Zn substituting for Ti at the (113) twin boundary in C54 TiSi2, 1.4 solute atoms per nm², with a the shortest axis and c the longest by r²SCAN (remark: not checked against measurements) → energy of segregation from the same kind of site in bulk TiSi2 to the most stable site (negative if bound) -1.73 eV